Simulation summary

Zn-substituted BeO in the zinc blende structure, with a Zn cation site fraction of 4.17%, fully relaxed, single Be46Zn2O48 SQS
functional: r²SCAN+rVV10
remark: not checked against measurements
a-axis lattice constant: 3.824 angstrom

gas-phase dissociative electron attachment e⁻ + SeMe(NHtBu) → SeMe + NHtBu⁻
functional: B2GP-PLYP-D3(BJ)//ωB97X-D3(BJ)
remark: not checked against measurements
minimum energy thermochemically required for the reaction at 0 K: 1.54 eV